MACE-MPA-0 (machine-learned potential) predicts that Fe6CoPdNi2 (space group P4mm) (remark: doubtful: it relaxed to a cell whose proportions differ from the given one's by over 8%) has a bulk modulus of 180 GPa.
GGA-PBE predicts that substitutional Cl on the S site (site 1 of 3) in WMoS3Te (space group P3m1) (16.7% Cl doping) (remark: doubtful) has a net μ_spin per cell of 0.001 Bohr magnetons and a highest spin magnetic moment among all atomic sites of 0.001 Bohr magnetons.